Simulation summary

Calculations on substitutional tungsten on the niobium site in rhombohedral perovskite potassium niobate (substitution level 1/7) with PBEsol yield a ΔE<sub>sub</sub> of 1.94 eV. With PBE, we obtain for substitutional germanium on the arsenic site in orthorhombic TaNbAsP (Imm2) (substitution level 1/9) (remark: doubtful) a ΔE<sub>sub</sub> of 0.90 eV. With LDA, we obtain for substitutional titanium on the hafnium site (8-fold site) in hexagonal Hf<sub>5</sub>GaSn<sub>3</sub> (P6<sub>3</sub>/mcm) (substitution level 1/20) (remark: doubtful: it includes the strain energy of another functional's geometry) a ΔE<sub>sub</sub> of 0.05 eV. With PBE, we obtain for substitutional arsenic on the nitrogen site (site 2 of 4) in orthorhombic Hf<sub>3</sub>Nb<sub>5</sub>N<sub>8</sub> (Pmm2) (substitution level 1/16) (remark: doubtful: it includes the strain energy of another functional's geometry) a ΔE<sub>sub</sub> of 5.37 eV. Calculations on substitutional selenium on the chlorine site in hydrophilite (calcium chloride) (substitution level 1/16) with r2SCAN yield a ΔE<sub>sub</sub> of 3.08 eV. With PBE, we obtain for substitutional arsenic on the sulfur site (site 4 of 4) in hexagonal TaMo<sub>3</sub>S<sub>8</sub> (P-6m2) (substitution level 1/24) (remark: doubtful: it includes the strain energy of another functional's geometry) a ΔE<sub>sub</sub> of 1.89 eV. Calculations on substitutional niobium on the tungsten site in a sheet of tungsten ditelluride (substitution level 1/12) with SevenNet-0 (machine-learned potential) yield a ΔE<sub>sub</sub> of -1.11 eV. Calculations on Ga substituting for Mg in dolomite-type MgCdC2O6 (R-3) (1 in 4) with SevenNet-0 (machine-learned potential) yield a ΔE<sub>sub</sub> of 3.00 eV. Calculations on substitutional arsenic on the selenium site in orthorhombic lead selenide (Cmcm) (substitution level 1/12) with PET-OMat-S (machine-learned potential) (remark: doubtful: it includes the strain energy of another functional's geometry) yield a ΔE<sub>sub</sub> of 1.64 eV. Calculations on substitutional chlorine on the oxygen site (next to 1 Ge and 2 Si) in orthorhombic GeSiO<sub>4</sub> (Cmmm) (substitution level 1/16) with PBE+D3(BJ) (remark: doubtful: it includes the strain energy of another functional's geometry) yield a ΔE<sub>sub</sub> of 5.36 eV. Calculations on substitutional tungsten on the hafnium site in hexagonal Ta<sub>2</sub>Hf<sub>2</sub>CN<sub>3</sub> (P-6m2) (substitution level 1/8) with LDA (remark: doubtful: it includes the strain energy of another functional's geometry) yield a ΔE<sub>sub</sub> of 3.49 eV. Calculations on substitutional molybdenum on the niobium site in cubic TaNbCo<sub>4</sub> (F-43m) (substitution level 1/4) with PBEsol yield a ΔE<sub>sub</sub> of 0.55 eV.